Calculated properties

aluminum nickel oxide (AlNiO<sub>3</sub>) (R3c)
functional: r²SCAN
Debye temperature Θ<sub>D</sub> from the average sound velocity: 766.4 K